{"formula": "interface between Mo(110) and Ru-terminated RuSi(111)", "xc": "r2SCAN+rVV10", "W_sep [J/m2]": 4.39, "W_ad (capped at 2γ_metal) [J/m2]": 4.39, "contact angle [°]": 72, "equilibrium interfacial distance d_0 [Å]": 2.04}
{"formula": "interface between CuPd(110) and Si2N2O(110)", "xc": "r2SCAN+rVV10", "remark": "this method failed its lab check", "W_sep [J/m2]": 1.94, "W_ad (capped at 2γ_metal) [J/m2]": 1.94, "contact angle [°]": 90}
{"formula": "zinc-blende AlSb(110) with a cubic MgPd(110) overlayer", "xc": "r2SCAN+rVV10", "remark": "this method failed a lab check: work of separation", "W_sep [J/m2]": 1.60}
{"formula": "tetragonal AgGaS2(110) with a tetragonal AgAlS2(110) overlayer, coincidence cell 3", "xc": "r2SCAN+rVV10", "W_sep [J/m2]": 0.68, "shortest cross-interface distance d_min [Å]": 2.27, "interface dipole Δ [eV]": 0.07}
{"formula": "orthorhombic PbZrO3(001) with an orthorhombic FeAl3Si2(001) overlayer", "xc": "r2SCAN+rVV10", "remark": "this method failed a lab check: work of separation", "W_sep [J/m2]": 2.12}
{"formula": "orthorhombic Zn2SnO4(001) [spinel (100)] with a tetragonal RbN3(001) overlayer", "xc": "r2SCAN+rVV10", "W_sep [J/m2]": 1.05, "shortest film–substrate distance [Å]": 2.30, "interface dipole Δ [eV]": -2.96}
{"formula": "interface between Cd(0001) and CaF2(110)", "xc": "r2SCAN+rVV10", "remark": "this method failed a lab check: a work of adhesion's change between two substrates", "W_sep [J/m2]": 0.42, "W_ad (capped at 2γ_metal) [J/m2]": 0.42, "contact angle [°]": 95}
{"formula": "I4/mcm Co2B(211) on Pm-3m LaZn(100)", "xc": "r2SCAN+rVV10", "W_sep [J/m2]": 3.50, "shortest film–substrate distance [Å]": 2.24, "work function of Co2B minus that of LaZn [eV]": 0.87}